Q: What does r2SCAN give for tetragonal RbLaRu4As4 (P4/mmm)?
A: The incompressibility is 66 GPa.

Q: What does r2SCAN give for trigonal LaSc18Hf5N24 (P-3m1)?
A: The E_form is -2.12 eV per atom.

Q: What does r2SCAN+rVV10 give for a neutral missing W atom (V_W) in triclinic W3TeF16 (P1)?
A: The total magnetic moment change ΔM upon vacancy formation is 0.00 Bohr magnetons.

Q: What does r2SCAN+rVV10 give for triclinic MoHg7As6P6O (P1)?
A: The E_form is 0.06 eV per atom.

Q: What does r2SCAN give for SrLaMgTaO6 (P21)?
A: The density ρ is 6.90 g cm⁻³, the formation energy ΔE_cp relative to the most competing phases is -16 meV atom⁻¹ and the atomisation energy per atom is 6.65 eV per atom.

Q: What does r2SCAN+rVV10 give for Si2BC2P (Cmc21)?
A: The density ρ is 3.14 g cm⁻³, the formation energy ΔE_cp relative to the most competing phases is 185 meV atom⁻¹ and the atomisation energy per atom is 6.01 eV per atom.

Task: estimate the r2SCAN result for the trigonal YAgScGaO5(2-1-11) surface (P31m).
Answer: specific surface energy 1.32 J/m2

Q: What does r2SCAN+U give for monoclinic HfVO5 (P2/c)?
A: The density ρ is 5.20 g cm⁻³ and the formation energy ΔE_cp relative to the most competing phases is 213 meV atom⁻¹.

Task: estimate the G₀W₀@r2SCAN result for Lu2TiO5 (Cmcm).
Answer: calculated G₀W₀ quasiparticle band gap 5.36 eV

Task: estimate the r2SCAN result for HfZrO4 (P21).
Answer: volume 11.3 Å³ per atom

Q: What does r2SCAN give for ScHf5S8 (C2/m)?
A: The E_form is -1.75 eV per atom.

Task: estimate the r2SCAN+U result for monoclinic WO3 (P2/c).
Answer: density ρ 6.74 g cm⁻³ and formation energy ΔE_cp relative to the most competing phases 7 meV atom⁻¹
Measurements on WO3 (P21/c) find a density of 7.16 g/cm³ (crystalline, approximate).

Q: What does r2SCAN give for PdTe2 (Pnnm)?
A: The density ρ is 7.72 g cm⁻³, the formation energy ΔE_cp relative to the most competing phases is 53 meV atom⁻¹, the atomisation energy per atom is 3.16 eV per atom and the DOS at E_F is 0.50 per eV per atom.
As measured, PdTe2 (CdI2 type, P-3m1) has a density of 8.29 g/cm³ (polycrystal).

Q: What does HSE06, of the electrons alone, at long wavelengths give for calcium ferrite-type MgAl2O4?
A: The birefringence Δn is 0.011 and the optical refractive index is 1.751.
In experiments on MgAl2O4 (cubic spinel, Fd-3m), the refractive index is 1.72 (ceramic).

Task: estimate the learned potential, on a structure that it relaxed and DFT didn't result for the (001) surface of Rh2ZnTe (P4/nmm) (slab: large).
Answer: hydrogen adsorption energy predicted by a machine-learning interatomic potential on a structure optimised by the potential rather than by DFT -0.25 eV, MLIP adsorption energy of OOH at the MLIP-relaxed geometry, without DFT relaxation 4.99 eV and MLIP-predicted ΔE_H* − ΔE_OOH* on a structure relaxed with the MLIP only -5.23 eV

Task: estimate the the study of a defect (r2SCAN+rVV10, against HSE06's band edges) result for interstitial H in MgCd3Sb8Si2Br16 (P3m1).
Answer: ΔE_f of the defect at midgap under optimal growth conditions for its formation 1.43 eV